{"compound": "HgSb2", "space_group": "No. 141", "method": "r2SCAN", "formation energy [eV atom⁻¹]": 0.15}
{"compound": "MnS6F2", "space_group": "No. 12", "method": "r2SCAN+rVV10", "remark": "not the ground state", "formation energy [eV atom⁻¹]": -0.86}